Formula & Space group & Case & Theory & Remark & Result \\
\hline
MgCu2SnS4 & P-42m & - & DFT-LDA & doubtful & electron effective mass 0.28 m_0 \\
AlIn$_4$P$_4$Sb & Imm2, no. 44 & - & SOGGA11-X & - & theoretical lowest direct bandgap 2.759 eV \\
carbon dioxide & Pbcn, no. 60 & at 2 GPa & SevenNet-0+D3(BJ) (machine-learned potential) & - & lowest zone-centre optic mode frequency (negative when imaginary) -58.19 cm^-1 \\
NbRuMo$_6$ intermetallic & P4/mmm, no. 123 & - & GGA-PBEsol & doubtful: two programs disagree under PBEsol & k at 589 nm 4.673; k at 193 nm 3.177 \\
SiSe2 & C2/c & - & GGA-PBEsol & - & electron effective mass 0.41 m_0 \\
In$_3$Sc$_3$Sb$_2$S$_4$ & P$\bar{1}$, no. 2 & - & r²SCAN & - & DOS within ~0.4 eV of E$_F$ 0.146 states/eV per atom \\
YRuAu intermetallic & Imma, no. 74 & - & r²SCAN & - & DOS within ~0.2 eV of E$_F$ 0.733 states/eV per atom \\
rhombohedral AlBiO$_3$ & R3c, no. 161 & -1.2% uniaxial strain along [11-20] & HSE & - & theoretical band gap 4.13 eV \\
lead zirconate & P2$_1$/m, no. 11 & -2.4% uniaxial strain along [010] & r²SCAN & - & theoretical lowest direct bandgap 3.360 eV \\
Ta$_2$Mn$_3$Al intermetallic & Cmmm, no. 65 & +1.2% biaxial strain in the (001) plane & GGA-PBEsol & - & a-axis lattice constant 4.241 Å; unit-cell edge length b 12.78 Å; lattice parameter c 3.004 Å; density 11.29 g/cm³; average nearest-neighbor distance 2.577 Å; shortest Al nearest-neighbour distance 2.599 Å \\
TaNbSi$_3$C$_5$ & P3m1, no. 156 & - & DFT-LDA & - & DOS within ~0.2 eV of E$_F$ 0.384 states/eV per atom \\
sodium lutetium rhodium antimonide (NaLuRhSb) & P$\bar{4}$3m, no. 215 & - & r²SCAN & - & volume per atom 20.7 Å3/atom \\
CaLi & Pm-3m & - & HSE & - & theoretical band gap 0.00 eV \\
potassium indium oxide (KInO$_2$) & R$\bar{3}$m, no. 166 & - & GGA-PBEsol & - & density 5.343 g/cm³; average nearest-neighbor distance 2.344 Å; a-axis lattice constant 3.315 Å; lattice parameter c 18.21 Å; avg. NN distance at the In site (6 neighbors) 2.228 Å \\
Co$_5$PtCu intermetallic & I4mm, no. 107 & +2.25% shear strain between [110] and [001] & EAM (force field) & - & strain energy 1.780 meV per atom; shear stress 2.165 GPa \\
calcium tin oxide (Ca$_3$SnO$_5$) & I4/mcm, no. 140 & - & mBJ & - & hole effective mass (harmonic mean over directions) 2.886 m_0 \\